Calculated properties

Q: What does PET-MAD-S 1.6 (machine-learned potential) give for the (100) surface of monoclinic ordered W0.5Mo0.5 in C2/m (13.3 Å thick film)?
A: The surface energy per unit area is 3.25 J m⁻².

Q: What does DFT (PBE) give for the (100) surface of MoSi2-type FeAl2 (7.4 Å thick film) (remark: doubtful)?
A: The surface energy per unit area is 2.52 J m⁻².

Q: What does DFT (PBEsol) give for the (100) surface of tetragonal LaAuSb2 in P4/nmm (8.8 Å thick film) (remark: doubtful: it includes the strain energy of another functional's geometry)?
A: The surface energy per unit area is 0.99 J m⁻².

Task: estimate the DFT-LDA result for the (001) surface of monoclinic NiCu in C2/m (8.4 Å thick film).
Answer: surface energy per unit area 2.39 J m⁻²

Task: estimate the DFT (PBEsol) result for the (10-10) surface of hexagonal zirconium nitride in P6_3/mmc (8.2 Å thick film).
Answer: surface energy per unit area 1.75 J m⁻²

Q: What does DFT (PBE) give for the (11-20) surface of CoCu in P-6m2 (3.7 Å film) (remark: doubtful: it includes the strain energy of another functional's geometry)?
A: The surface energy per unit area is 2.38 J m⁻².

Q: What does PET-OMat-S (machine-learned potential) give for the (001) surface of tetragonal Hf2Au in I4/mmm (17.6 Å thick film)?
A: The surface energy per unit area is 2.34 J m⁻².

Q: What does DFT (PBEsol) give for the (010) surface of Ge2STe in Cm (10.0 Å film)?
A: The surface energy per unit area is 0.38 J m⁻².

Q: What does PW91 give for the (11-20) surface of trigonal AlInCO in P3m1 (8.7 Å thick film) (remark: doubtful: it includes the strain energy of another functional's geometry)?
A: The surface energy per unit area is 0.18 J m⁻².

Q: What does PET-OMAD-S (machine-learned potential) give for the (010) surface of monoclinic Cu3Al in P2_1/m (8.1 Å thick film)?
A: The surface energy per unit area is 1.74 J m⁻².

Q: What does DFT (PBE) give for the (100) surface of monoclinic Cu5Al in C2/m (12.7 Å thick film)?
A: The surface energy per unit area is 1.34 J m⁻².

Q: What does PBE+D3(BJ) give for the (11-20) surface of trigonal InBP2 in P3m1 (5.5 Å thick film) (remark: doubtful: it includes the strain energy of another functional's geometry)?
A: The surface energy per unit area is 0.47 J m⁻².

Task: estimate the DFT (PBE) result for the (001) surface of HfTi4N5 in Immm (7.6 Å film).
Answer: surface energy per unit area 2.64 J m⁻²

Task: estimate the WC result for the (010) surface of monoclinic ordered Ga0.5Al0.5Sb in Cm (5.5 Å thick film) (remark: doubtful: it includes the strain energy of another functional's geometry).
Answer: surface energy per unit area 0.33 J m⁻²

Task: estimate the SevenNet-0 (machine-learned potential) result for the (100) surface of epsilon-dititanium nitride (12.4 Å thick film).
Answer: surface energy per unit area 2.47 J m⁻²

Task: estimate the DFT (PBE) result for the (10-11) surface of trigonal tellurium in P3_121 (9.6 Å thick film) (remark: doubtful: it includes the strain energy of another functional's geometry).
Answer: surface energy per unit area 0.25 J m⁻²